Simulation summary

HSE06 on r2SCAN geometries run on amorphous 4:2:3 indium-gallium-zinc oxide, O atom (bonded to 2 In and 2 Zn; 3.59 Å from the defect) at an O vacancy (charge +2; the missing O was bonded to 1 Ga and 2 Zn; nearest metals Zn at 2.0 Å, Ga at 2.1 Å, Zn at 2.3 Å, In at 3.5 Å and Ga at 3.6 Å) (remark: such values missed their lab check; a learned potential made the glass) finished: ¹⁷O NMR quadrupolar coupling parameter C_Q = 3.16 MHz
DFT-r2SCAN run on amorphous In-Ga mixed oxide with a molar In-to-Ga ratio of 3:1, O atom (bonded to 3 In at 2.01 to 2.11 Å), sample 2, generated by quenching, no defect introduced (remark: such values missed their lab check; a learned potential made the glass; the sign means little, as η is near 1) finished: ¹⁷O NMR quadrupolar coupling parameter C_Q = 4.36 MHz, asymmetry η_Q of the quadrupole coupling tensor = 0.99
HSE06 on r2SCAN geometries run on glassy InGaZnO₄, O atom (of a hydroxyl; neighbours Ga at 1.87 Å (which has 5 O), In at 2.09 Å (6 O); H at 0.995 Å; 1.0 Å from the defect) at an O vacancy holding two H (charge +2; as one H on metal and a hydroxyl; the missing O was bonded to 2 In, 1 Ga and 1 Zn; nearest metals In at 2.0 Å, Zn at 2.1 Å, Ga at 2.3 Å, In at 2.8 Å and Zn at 3.2 Å) (remark: such values missed their lab check; a learned potential made the glass) finished: ¹⁷O NMR quadrupolar coupling parameter C_Q = 6.14 MHz, asymmetry η_Q of the quadrupole coupling tensor = 0.59
HSE06 on r2SCAN geometries run on amorphous 3:2:1 indium-gallium-zinc oxide, O atom (bonded to 1 In and 2 Ga; 3.61 Å from the defect) at interstitial H (charge +1; as a hydroxyl; nearest metals Zn at 2.4 Å, Ga at 2.5 Å, In at 2.6 Å, In at 2.9 Å and Ga at 3.0 Å) (remark: such values missed their lab check; a learned potential made the glass) finished: ¹⁷O NMR quadrupolar coupling parameter C_Q = 3.83 MHz
LAK on r2SCAN geometries run on amorphous 1:1:2 indium-gallium-zinc oxide, O atom (bonded to 1 Ga and 2 Zn; 3.55 Å from the defect) at an O vacancy holding one H (charge -1; as H on metal; the missing O was bonded to 1 In and 2 Zn; nearest metals Zn at 1.6 Å, Zn at 1.9 Å, In at 2.0 Å, Zn at 3.0 Å and Zn at 3.1 Å) (remark: such values missed their lab check; a learned potential made the glass; it may ionize in a larger cell; metals trap two of the electrons, and in HSE06 such forms are almost never as stable as charge +1; the sign means little, as η is near 1) finished: ¹⁷O NMR quadrupolar coupling parameter C_Q = -4.05 MHz
HSE06 on r2SCAN geometries run on amorphous 1:4:1 indium-gallium-zinc oxide, O atom (bonded to 2 In and 2 Ga; to 1 In and 2 Ga without the defect; 2.21 Å from the defect) at an O vacancy (charge 0; the missing O was bonded to 1 In and 2 Ga; nearest metals Ga at 1.3 Å, Ga at 1.6 Å, In at 2.2 Å, In at 3.4 Å and Ga at 3.4 Å) (remark: such values missed their lab check; a learned potential made the glass) finished: ¹⁷O NMR quadrupolar coupling parameter C_Q = -3.82 MHz
DFT-r2SCAN run on amorphous 4:1:1 indium-gallium-zinc oxide, O atom (bonded to 1 In, 1 Ga and 1 Zn; 3.30 Å from the defect) at interstitial H (charge +1; as a hydroxyl; nearest metals In at 2.7 Å, Ga at 2.7 Å, In at 2.7 Å, In at 2.8 Å and In at 2.9 Å) (remark: such values missed their lab check; a learned potential made the glass) finished: ¹⁷O NMR quadrupolar coupling parameter C_Q = 5.52 MHz, asymmetry η_Q of the quadrupole coupling tensor = 0.49
LAK on r2SCAN geometries run on amorphous 1:3:6 indium-gallium-zinc oxide, O atom (bonded to 1 Ga and 2 Zn; to 1 Ga and 3 Zn without the defect; 2.85 Å from the defect) at interstitial H (charge +1; as a hydroxyl; nearest metals Ga at 2.4 Å, Zn at 2.6 Å, Zn at 2.7 Å, Zn at 2.8 Å and Ga at 3.2 Å) (remark: such values missed their lab check; a learned potential made the glass) finished: ¹⁷O NMR quadrupolar coupling parameter C_Q = 4.40 MHz
DFT-r2SCAN run on amorphous In-Ga mixed oxide with a molar In-to-Ga ratio of 1:1, O atom (bonded to 1 In and 2 Ga; to 2 In and 2 Ga without the defect; 2.91 Å from the defect) at an O vacancy holding two H (charge 0; as two H on metals; the missing O was bonded to 2 In and 1 Ga; nearest metals Ga at 1.9 Å, In at 2.1 Å, In at 2.2 Å, Ga at 3.6 Å and In at 3.7 Å) (remark: such values missed their lab check; a learned potential made the glass) finished: ¹⁷O NMR quadrupolar coupling parameter C_Q = 4.37 MHz, asymmetry η_Q of the quadrupole coupling tensor = 0.24
HSE06 on r2SCAN geometries run on amorphous In-Ga-Zn oxide (In:Ga:Zn = 2:2:1), O atom (bonded to 2 In and 2 Ga; 3.41 Å from the defect) at interstitial H (charge -1; as a hydroxyl; nearest metals Ga at 2.5 Å, In at 2.7 Å, Ga at 3.2 Å, In at 3.2 Å and Ga at 3.5 Å) (remark: such values missed their lab check; a learned potential made the glass; it may ionize in a larger cell; metals trap two of the electrons, and in HSE06 such forms are almost never as stable as charge +1; includes a lasting rearrangement of the glass) finished: ¹⁷O NMR quadrupolar coupling parameter C_Q = 2.99 MHz
DFT-r2SCAN run on amorphous In-Ga-Zn oxide (In:Ga:Zn = 10:1:1), O atom (of a hydroxyl; neighbours In at 2.13 Å (which has 6 O), In at 2.25 Å (6 O), In at 2.34 Å (6 O); H at 1.008 Å; 1.01 Å from the defect) at interstitial H (charge +1; as a hydroxyl; nearest metals Zn at 2.2 Å, In at 2.6 Å, In at 2.7 Å, In at 2.8 Å and In at 2.9 Å) (remark: such values missed their lab check; a learned potential made the glass) finished: ¹⁷O NMR quadrupolar coupling parameter C_Q = -4.00 MHz, asymmetry η_Q of the quadrupole coupling tensor = 0.68
HSE06 on r2SCAN geometries run on amorphous In-Ga-Zn oxide (In:Ga:Zn = 1:3:2), O atom (neighbours Ga at 1.85 Å (which has 4 O), Ga at 1.88 Å (4 O), In at 2.12 Å (5 O); 2.57 Å from the defect) at an O vacancy (charge 0; the missing O was bonded to 1 In, 1 Ga and 1 Zn; nearest metals Zn at 1.5 Å, Ga at 1.6 Å, In at 2.5 Å, Ga at 3.1 Å and Ga at 3.1 Å) (remark: such values missed their lab check; a learned potential made the glass) finished: ¹⁷O NMR quadrupolar coupling parameter C_Q = 5.88 MHz, asymmetry η_Q of the quadrupole coupling tensor = 0.58
LAK on r2SCAN geometries run on amorphous 5:1:6 indium-gallium-zinc oxide, O atom (bonded to 1 In and 2 Zn; 2.72 Å from the defect) at interstitial H (charge -1; as H on metal; nearest metals Zn at 1.7 Å, Zn at 1.7 Å, Ga at 2.8 Å, Zn at 3.0 Å and In at 3.1 Å) (remark: such values missed their lab check; a learned potential made the glass; usually not the lowest form at this charge) finished: ¹⁷O NMR quadrupolar coupling parameter C_Q = 3.36 MHz
DFT-r2SCAN run on amorphous 3:1:1 indium-gallium-zinc oxide, O atom (bonded to 4 In; 2.57 Å from the defect) at an O vacancy (charge 0; the missing O was bonded to 4 In; nearest metals In at 1.9 Å, In at 2.0 Å, In at 2.6 Å, In at 2.6 Å and In at 3.6 Å) (remark: such values missed their lab check; a learned potential made the glass) finished: ¹⁷O NMR quadrupolar coupling parameter C_Q = -1.47 MHz, asymmetry η_Q of the quadrupole coupling tensor = 0.69
DFT-r2SCAN run on amorphous In-Zn mixed oxide with a molar In-to-Zn ratio of 1:3, O atom (bonded to 1 In and 3 Zn; 3.71 Å from the defect) at an O vacancy (charge 0; the missing O was bonded to 2 In and 2 Zn; nearest metals In at 1.4 Å, Zn at 2.1 Å, In at 2.7 Å, Zn at 3.2 Å and Zn at 3.3 Å) (remark: such values missed their lab check; a learned potential made the glass; includes a lasting rearrangement of the glass; the sign means little, as η is near 1) finished: ¹⁷O NMR quadrupolar coupling parameter C_Q = -1.49 MHz, asymmetry η_Q of the quadrupole coupling tensor = 0.99
r2SCAN with semicore states run on amorphous Ga-Zn mixed oxide with a molar Ga-to-Zn ratio of 5:1, O atom (bonded to 2 Ga and 1 Zn at 1.81 to 1.97 Å), sample 2, generated by quenching, no defect introduced (remark: such values missed their lab check; a learned potential made the glass) finished: ¹⁷O NMR quadrupolar coupling parameter C_Q = 5.19 MHz